S-decorated O vacancy near the interface of amorphous HfO$_2$ on amorphous In$_3$GaZn$_2$O$_8$, 0.5 Å into the amorphous In3GaZn2O8 from interface 1 by r2SCAN (remark: one site in one model; shallow levels aren't counted) => stable charge state at the VBM of amorphous In$_3$GaZn$_2$O$_8$ 2 e, most stable charge state when E$_F$ lies at the CBM of a-In$_3$GaZn$_2$O$_8$ 0.00 e